Simulation summary

According to DFT-r2SCAN, the (101) surface of YScAs (space group P4/nmm) (10.8 Å film) has a density of electronic states g(E) within roughly 0.2 eV on either side of the Fermi level of 1.129 states/eV per atom.
At the r2SCAN+SOC level, the (001) surface of Hf5Ru6Sn (space group Immm) (d_slab = 20.4 Å) shows a density of electronic states g(E) within roughly 0.2 eV on either side of the Fermi level of 0.342 states/eV per atom.
According to vdW-DF-C09, the (100) surface of CoAg3Cu2 (space group C2/m) (12.3 Å film) has a density of electronic states g(E) within roughly 0.2 eV on either side of the Fermi level of 0.875 states/eV per atom, a near-E_F spin polarization of -67.51 % and a maximum local spin moment of 1.555 μ_B.
At the r2SCAN+rVV10 level, a free-standing 2D crystal of 1T-titanium ditelluride (1-layer-thick film) shows a density of electronic states g(E) within roughly 0.2 eV on either side of the Fermi level of 0.421 states/eV per atom.